formula	case	theory	remark	interatomic distance of the newly created H-As bond in the reaction product [Å]
otherwise clean (110)-oriented InAs surface	reaction PH2* → PH* + H* (decomposition of an adsorbed fragment; the group's H moves to a surface As atom that is three or more bonds from its site) at two bonded surface atoms (In-PH2 and As-H), 1.57 nm² simulation cell	r2SCAN+rVV10	the surface rearranged as it relaxed	1.51